The (100) surface of Ba2HfSe4 in I4/mmm (7.7 Å film) was studied in DFT-HSE06, where its ionisation energy equals 4.67 eV.